DFT results

Formula; Symmetry; Case; Functional; Nearest B–Ti separation [angstrom]; d(B–nearest ideal Ti site) [angstrom]; Jump length of B [angstrom]
Ti; #194; B_i migration, at the highest-energy saddle point for 3D diffusion, B coordinated by 6 Ti; r2SCAN; 2.08; 1.47; 2.32